Pt4Cu3Ga2 (C2/m) / DFT-r2SCAN / optical dielectric constant (real part, 633 nm): -10 / imaginary part of the dielectric function at 633 nm: 19
ScTiNi2Sn2 (R3m) / DFT-r2SCAN / optical dielectric constant (real part, 633 nm): 9.1 / imaginary part of the dielectric function at 633 nm: 22
SmPtGa (Pnma, No. 62) / DFT-r2SCAN / optical dielectric constant (real part, 633 nm): -3.8 / imaginary part of the dielectric function at 633 nm: 13
ScRh2Ga (P4/mmm) / DFT-r2SCAN / optical dielectric constant (real part, 633 nm): 4.5 / imaginary part of the dielectric function at 633 nm: 20
Sc2MgInC (P4/mmm, No. 123) / DFT-r2SCAN / optical dielectric constant (real part, 633 nm): 1.5 / imaginary part of the dielectric function at 633 nm: 13
YScZn (P63/mmc, No. 194) / DFT-r2SCAN / optical dielectric constant (real part, 633 nm): -2.1 / imaginary part of the dielectric function at 633 nm: 9.3
YbCd(OH)2Br2 (P3m1) / r2SCAN+rVV10 / optical dielectric constant (real part, 633 nm): 4.0 / imaginary part of the dielectric function at 633 nm: 0.71
Ba3Ag9Zn2 (Immm) / DFT-r2SCAN / optical dielectric constant (real part, 633 nm): -9.7 / imaginary part of the dielectric function at 633 nm: 12
Y2PdSi (Amm2, No. 38) / DFT-r2SCAN / optical dielectric constant (real part, 633 nm): 1.4 / imaginary part of the dielectric function at 633 nm: 18
Zr2CuGe2 (C2/m) / DFT-r2SCAN / optical dielectric constant (real part, 633 nm): 6.6 / imaginary part of the dielectric function at 633 nm: 20
MgPdCuAl (F-43m) / DFT-r2SCAN / optical dielectric constant (real part, 633 nm): -7.6 / imaginary part of the dielectric function at 633 nm: 3.4
YPdAl (Pbcm, No. 57) / DFT-r2SCAN / optical dielectric constant (real part, 633 nm): -6.8 / imaginary part of the dielectric function at 633 nm: 14